DFT results

Si jump along O–Si(IV)–O around site 33 (126° and 155° Si–O–Si angles) in structural model C of a-SiO₂ by HSE06 (VASP, on relaxed structures, force limit: 0.015) → energy change in the hop 0.200 eV